Computed values

Ag solute in Al3Ni2 in P-3m1 (rich limits set by the pure elements or spontaneous vacancies, ignoring other compounds) was studied in PBEsol on r2SCAN geometries (remark: the same calculation in r2SCAN missed its lab check; this route is in doubt), where its equilibrium activation energy Q for diffusion via Ni vacancies in the Ni-rich limit, measured from its lowest-energy site equals 5.72 eV, its Q (V_Al mechanism, equilibrium, Ni-rich, from the most stable site) equals 2.75 eV, its Q (V_Ni mechanism, equilibrium, Al-rich, from the most stable site) equals 3.12 eV and its equilibrium activation energy Q for diffusion via Al vacancies in the Al-rich limit, measured from its lowest-energy site equals 5.32 eV.
Within r²SCAN, Pt solute in trinickel silicide in Pm-3m (rich limits set by the pure elements or spontaneous vacancies, ignoring other compounds) (remark: this method missed its lab check; this route is in doubt) is found to have an equilibrium activation energy Q for diffusion via Ni vacancies in the Ni-rich limit, measured from its lowest-energy site of 2.57 eV and a Q (V_Ni mechanism, equilibrium, Si-rich, from the most stable site) of 1.99 eV.